r2SCAN+rVV10 shifted to the HSE06 gap gives orthorhombic Cs2HgBr3Cl (space group Immm, #71) a refractive index at 589 nm for light polarized along a of 1.92, a refractive index along the b axis at 589 nm of 2.01 and an index of refraction for c-polarized light (589 nm) of 1.97.
r2SCAN shifted to the HSE06 gap gives monoclinic calcium copper oxide CaCuO2 (space group P21/m, #11) a real part of the refractive index at 589 nm with the electric field 34° off the a axis of 1.87, a refractive index (589 nm, 48° from c) of 2.12 and a refractive index along the b axis at 589 nm of 3.23.
r2SCAN+rVV10 shifted to the HSE06 gap predicts that SrLaAgS3 (space group Pnma) has a refractive index at 589 nm for light polarized along a of 2.52, a refractive index along the b axis at 589 nm of 2.57 and an index of refraction for c-polarized light (589 nm) of 2.56.
r2SCAN+U+rVV10 shifted to the HSE06 gap predicts that monoclinic iron palladium chloride FePdCl5 (space group C2/c, #15) has a refractive index along the b axis at 589 nm of 2.10, a real part of the refractive index at 589 nm with the electric field 16° off the a axis of 2.32 and a refractive index (589 nm, 10° from c) of 2.66.
r2SCAN+U+rVV10 shifted to the HSE06 gap gives trigonal iron neptunium bromide FeNpBr6 (space group P-31m, #162) an index of refraction at 589 nm for light polarized perpendicular to the c-axis of 2.00 and an index of refraction for c-polarized light (589 nm) of 2.20.
r2SCAN+rVV10 shifted to the HSE06 gap gives Ba5Al2As6 (space group Pbam) a refractive index at 589 nm for light polarized along a of 3.56, a refractive index along the b axis at 589 nm of 3.63 and an index of refraction for c-polarized light (589 nm) of 3.08.
r2SCAN shifted to the HSE06 gap predicts that Ba2(C3O3N3)(OCN) (space group P-1) has a refractive index (589 nm, 19° from c) of 1.61, a real part of the refractive index at 589 nm with the electric field 52° off the a axis of 1.85 and a refractive index at 589 nm in a direction 31° from the b axis of 1.98.
r2SCAN shifted to the HSE06 gap gives K3NaCu2P2 (space group Pm) a real part of the refractive index at 589 nm with the electric field 37° off the a axis of 2.51, a refractive index (589 nm, 52° from c) of 3.00 and a refractive index along the b axis at 589 nm of 3.98.
r2SCAN+U+rVV10 shifted to the HSE06 gap gives SnVI4 (space group C2/m) a 589 nm index of refraction with vibration direction approximately normal to (100) of 2.50, a refractive index along the b axis at 589 nm of 2.65 and a refractive index (589 nm, 10° from c) of 2.72.
r2SCAN shifted to the HSE06 gap gives monoclinic SrB2Se4 (space group P21/c, #14) a real part of the refractive index at 589 nm with the electric field 54° off the a axis of 2.43, a refractive index (589 nm, 34° from c) of 2.47 and a refractive index along the b axis at 589 nm of 2.51.
r2SCAN shifted to the HSE06 gap predicts that tetragonal lithium lanthanum fluoride LiLaF4 (space group I41/a, #88) has an index of refraction at 589 nm for light polarized perpendicular to the c-axis of 1.49 and an index of refraction for c-polarized light (589 nm) of 1.51.
r2SCAN shifted to the HSE06 gap gives monoclinic CsOsC3O3Cl3 (space group P21/c, #14) a real part of the refractive index at 589 nm with the electric field 15° off the a axis of 1.78, a refractive index along the b axis at 589 nm of 1.79 and a refractive index (589 nm, 15° from c) of 1.82.
r2SCAN+U shifted to the HSE06 gap gives Li3Fe3CrO8 (space group C2/m) a refractive index (589 nm, 45° from c) of 2.07, a real part of the refractive index at 589 nm with the electric field 10° off the a axis of 2.42 and a refractive index along the b axis at 589 nm of 2.95.
r2SCAN+rVV10 shifted to the HSE06 gap predicts that TeS2O8 (space group C2/m) has a refractive index along the b axis at 589 nm of 1.82, a refractive index (589 nm, 44° from c) of 2.05 and a real part of the refractive index at 589 nm with the electric field 31° off the a axis of 2.22.
r2SCAN+rVV10 shifted to the HSE06 gap predicts that triclinic C10H22Cl2N2O4 (space group P-1, #2) has a refractive index (589 nm, 48° from c) of 1.52, a refractive index (589 nm, 43° from c) of 1.58 and a real part of the refractive index at 589 nm with the electric field 22° off the a axis of 1.66.
r2SCAN+rVV10 shifted to the HSE06 gap gives rhombohedral rubidium scandium chloride Rb3Sc2Cl9 (space group R-3c, #167) an index of refraction at 589 nm for light polarized perpendicular to the c-axis of 1.78 and an index of refraction for c-polarized light (589 nm) of 1.75.
r2SCAN shifted to the HSE06 gap predicts that Dy2CF2 (space group P-3m1) has an index of refraction at 589 nm for light polarized perpendicular to the c-axis of 3.50 and an index of refraction for c-polarized light (589 nm) of 2.55.
r2SCAN+U shifted to the HSE06 gap gives Na3Mg2MoO6 (space group C2/m) a refractive index at 589 nm for light polarized nearly perpendicular to the ab plane of 1.94, a refractive index along the b axis at 589 nm of 2.18 and a real part of the refractive index at 589 nm with the electric field 8° off the a axis of 2.24.
r2SCAN+rVV10 shifted to the HSE06 gap gives tetragonal ordered Cs0.5K0.5LiTe (space group P4mm, #99) an index of refraction at 589 nm for light polarized perpendicular to the c-axis of 2.24 and an index of refraction for c-polarized light (589 nm) of 2.25.
r2SCAN+U shifted to the HSE06 gap predicts that tetragonal aluminum chromium tantalum oxide AlCrTaO6 (space group P42nm, #102) has an index of refraction at 589 nm for light polarized perpendicular to the c-axis of 2.73 and an index of refraction for c-polarized light (589 nm) of 2.97.
r2SCAN+U shifted to the HSE06 gap gives orthorhombic cobalt chromium oxide CoCrO4 (space group Cmcm, #63) a refractive index at 589 nm for light polarized along a of 2.60, a refractive index along the b axis at 589 nm of 2.66 and an index of refraction for c-polarized light (589 nm) of 2.47.
r2SCAN+U+rVV10 shifted to the HSE06 gap predicts that monoclinic indium chromium fluoride InCrF3 (space group C2/m, #12) has a refractive index along the b axis at 589 nm of 2.43, a refractive index (589 nm, 17° from c) of 1.88 and a real part of the refractive index at 589 nm with the electric field 51° off the a axis of 2.63.
r2SCAN+rVV10 shifted to the HSE06 gap gives monoclinic CH3NH3SnBr3 (space group Pm, #6) a refractive index at 589 nm for light polarized nearly perpendicular to the ab plane of 2.36, a real part of the refractive index at 589 nm with the electric field 5° off the a axis of 2.65 and a refractive index along the b axis at 589 nm of 2.68.
r2SCAN+rVV10 shifted to the HSE06 gap predicts that hexagonal CePuH2Cl4 (space group P-6m2, #187) has an index of refraction at 589 nm for light polarized perpendicular to the c-axis of 1.93 and an index of refraction for c-polarized light (589 nm) of 1.80.